{"formula": "stannite Cu2CdSiTe4", "sg": "I-42m", "xc": "derived from AMSET without the carriers' screening of phonons (r2SCAN's bands fitted to HSE06's, with spin-orbit coupling), and from the phonons' Boltzmann equation (r2SCAN+rVV10)", "figure of merit zT at 600 K and optimal hole doping, with κ_l scaled from its 300 K value": 0.492}
{"formula": "Cd4TeSe3", "sg": "Pmm2", "xc": "derived from AMSET without the carriers' screening of phonons (r2SCAN's bands fitted to HSE06's, with spin-orbit coupling), and from the phonons' Boltzmann equation (r2SCAN+rVV10)", "figure of merit zT at 600 K and optimal hole doping, with κ_l scaled from its 300 K value": 0.198}